Simulation summary

r2SCAN ΔSCF gives the H_i-V_Sn complex in rutile SnO2 (charge -3, atom: Sn with 6 O at 1.95 to 2.16 Å, 3.1 Å from the defect) (remark: such values missed their lab check, which had only other elements) a binding-energy shift of the Sn 3d photoemission peak from its position in the defect-free material of -1.64 eV, an initial-state contribution to the Sn 3d core-level shift relative to the perfect crystal of -1.63 eV and a core-hole screening component of the tin 3d XPS chemical shift vs. the defect-free crystal of -0.01 eV.